formula; system; functional; remark; log10 of the uptake rate on W(110) over that on Si3N4 (250 °C); log10 of the uptake rate on W(110) over that on Si3N4 (400 °C); log10 of the uptake rate on W(110) over that on Si3N4 (550 °C)
W(110) (bare) against a-Si3N4 terminated by NH2 at 4.3 per nm² and NH at 4.3 per nm²; "initial uptake of WCl5 after the inhibitor (dimethylamino)trimethylsilane (100 Pa; a layer with a one-molecule gap in each cell wherever it stays), precursor pressure of 10 Pa"; transition-state theory on rev-vdW-DF2//r2SCAN+rVV10 (no better than guessing on published processes); "this method missed its lab check on sticking probabilities; first steps on ideal surfaces, not a film's selectivity; one patch of a glass that a learned potential made; the slab has a lower form; this approach missed its lab check on selectivity; uptake on W(110) may be too high"; 0.0; 0.0; 0.0